| crystal | symmetry | functional | result |
|---|---|---|---|
| C4H11BBrF4N | P21/m, #11 | r2SCAN+rVV10 | mean Bader effective charge QB of C 0.22 e; mean Bader effective charge QB of H 0.11 e; mean Bader effective charge QB of B 2.52 e; mean Bader effective charge QB of N -1.04 e; mean Bader effective charge QB of Br -0.06 e; mean Bader effective charge QB of F -0.87 e |
| C14H16F3NO2 | P-1, #2 | r2SCAN+rVV10 | principal EFG component Vzz at the N site -2.87 ×10²¹ V/m²; N-site field-gradient asymmetry parameter 0.90; absolute value of eQV_zz/h at the nitrogen nucleus 1.42 MHz; highest N NQR frequency 1.38 MHz |
| CdAg3Cl8 | C2/m, #12 | r2SCAN+rVV10 | mean Bader atomic volume of silver 17.0 Å^3; mean Bader atomic volume of cadmium 15.8 Å^3; mean Bader atomic volume of chlorine 27.5 Å^3 |
| Rb3InNp3S8 | R-3m | r2SCAN+rVV10 | calculated band gap in the semiconducting spin channel 2.09 eV |